Relaxed structures from a DFT study of Al on B's site next to B on N's site in BN (P63/mmc); at the measured lattice

They can include metastable forms, forms that only their symmetry keeps from distorting, and reference structures, such as a clean host or a free molecule. Many lattices were held, and may come from another functional. Learned potentials proposed many of the starting structures, and made any amorphous part.

A supercell with the defect (1 Al, 84 B and 83 N atoms, charge +2), relaxed in r2SCAN:
168
Lattice="-8.764 6.5056 -6.661 -8.764 6.5056 6.661 8.764 6.5056 -6.661" pbc="T T T"
N -2.475 11.59 -11.399
N -1.163 13.663 -11.407
B -1.305 12.199 -10.622
N -1.276 12.275 -8.993
B 0.035 11.527 -8.667
B -2.551 11.531 -8.569
B -1.259 13.765 -8.609
N -0.004 10.111 -8.457
N -2.503 14.443 -8.461
B -3.768 9.381 -8.356
B -1.254 9.38 -8.406
B 1.257 9.383 -8.359
N -2.508 10.114 -8.437
N 2.503 10.108 -8.359
N -3.757 12.275 -8.434
B -3.764 13.726 -8.421
N -5.005 14.444 -8.358
B -5.005 15.892 -8.366
N -6.258 16.613 -8.393
B -6.267 9.386 -8.332
B 3.756 9.385 -8.308
N -5.013 10.108 -8.337
B -5.02 11.549 -8.345
N -6.261 12.277 -8.313
B -6.26 13.721 -8.331
Al -9.466 18.664 -5.984
B -7.437 5.919 -5.438
N -6.249 5.149 -5.207
B -4.984 5.864 -5.081
N -3.743 5.134 -5.023
N -1.237 5.123 -5.002
N 1.269 5.111 -4.999
N 3.775 5.1 -4.96
B 0.017 5.841 -5
B 2.517 5.831 -4.985
B -2.485 5.852 -5.009
N -7.451 7.31 -5.007
N -4.97 7.308 -5.045
N -2.478 7.298 -5.011
N 0.023 7.286 -5.003
N 2.531 7.274 -4.983
B -6.203 8.04 -4.977
B -3.722 8.03 -5.015
B -1.227 8.015 -5.01
B 1.275 8.003 -5.005
B 3.78 7.992 -4.956
N 1.276 9.448 -5.022
N 3.787 9.431 -4.99
N -3.732 9.477 -4.992
N -1.231 9.463 -5.017
B -4.981 10.209 -4.962
B -2.481 10.193 -5.004
B 0.022 10.177 -5.03
B 2.529 10.162 -5.023
N -2.491 11.641 -5
N 0.016 11.624 -5.04
N -4.998 11.656 -4.963
B -3.746 12.373 -4.981
B -1.237 12.355 -5.022
N -3.755 13.818 -4.98
N -1.244 13.8 -5.02
B -5.011 14.548 -4.957
B -2.499 14.531 -5.005
N -5.022 15.993 -4.988
B -6.272 16.731 -5.001
B 5.01 5.82 -4.866
N 5.044 7.255 -4.882
N -8.731 9.439 -4.86
N -6.227 9.479 -4.931
B -9.984 10.158 -4.899
B -7.48 10.189 -4.911
N -9.993 11.606 -4.938
N -7.496 11.636 -4.927
B -8.748 12.349 -4.923
B -6.255 12.381 -4.941
N -8.756 13.807 -4.898
N -6.272 13.838 -4.927
B -10.011 14.498 -4.912
B -7.525 14.569 -4.867
B -8.689 8.003 -4.836
B 6.304 7.952 -4.849
N -10.027 15.959 -4.812
N -7.551 16.055 -4.789
B -8.831 16.741 -4.628
N -7.519 5.766 -1.88
B -6.257 5.044 -1.756
B -7.511 7.215 -1.823
N -8.773 7.934 -1.825
B -15.014 11.55 -1.779
B -3.758 5.049 -1.668
N -5.013 5.77 -1.707
B -5.013 7.214 -1.7
N -6.269 7.935 -1.724
N -3.762 7.939 -1.657
N 1.254 7.94 -1.665
B -11.268 9.395 -1.709
B -8.768 9.391 -1.705
B -6.269 9.382 -1.666
B 1.263 9.378 -1.7
N -12.519 10.109 -1.693
N -10.018 10.109 -1.68
N -7.518 10.106 -1.654
N 0.002 10.108 -1.664
B 0.042 11.535 -1.663
B -12.518 11.556 -1.693
N -13.772 12.278 -1.737
N -11.269 12.28 -1.661
B -13.773 13.722 -1.711
B -11.271 13.724 -1.666
N -15.029 14.445 -1.707
N -12.523 14.448 -1.682
N -10.018 14.452 -1.667
B -2.506 2.89 -1.62
B -0.002 2.891 -1.638
N -3.757 3.603 -1.647
N -1.254 3.605 -1.625
N 1.248 3.604 -1.649
B -1.255 5.054 -1.638
B 1.248 5.051 -1.643
N -2.507 5.773 -1.649
N -0.002 5.774 -1.637
B -2.509 7.216 -1.647
B 0 7.217 -1.647
N -1.254 7.942 -1.635
B -3.769 9.378 -1.621
B -1.254 9.377 -1.622
N -5.014 10.105 -1.619
N -2.507 10.107 -1.567
B -5.019 11.548 -1.594
B -10.017 11.559 -1.649
B -7.517 11.554 -1.626
N -8.766 12.28 -1.63
N -6.262 12.276 -1.607
B -8.764 13.724 -1.639
B -6.262 13.721 -1.612
B -3.763 13.724 -1.567
N -7.513 14.448 -1.635
N -5.007 14.444 -1.604
N -2.503 14.444 -1.566
B -2.535 11.534 -1.497
N -3.755 12.273 -1.543
B -1.253 13.758 -1.536
N -1.235 12.269 -1.294
N -6.24 5.1 1.62
B -7.492 5.833 1.618
B -4.986 5.812 1.635
N -7.5 7.278 1.62
N -4.995 7.26 1.636
B -8.752 8.01 1.632
B -6.247 7.992 1.633
N -11.266 9.468 1.649
N -8.756 9.454 1.644
B -12.519 10.197 1.644
N -2.457 2.892 1.743
B -3.721 3.635 1.687
N -3.728 5.083 1.661
B -2.484 5.816 1.687
N -2.491 7.268 1.688
B -3.75 7.976 1.674
N -6.252 9.44 1.651
N -3.76 9.427 1.715
B -10.008 10.184 1.651
B -7.504 10.171 1.651
B -5.01 10.157 1.689
B -2.533 10.127 1.848
N -7.512 5.772 4.839
B -7.508 7.219 4.935
N -8.766 7.937 5.036
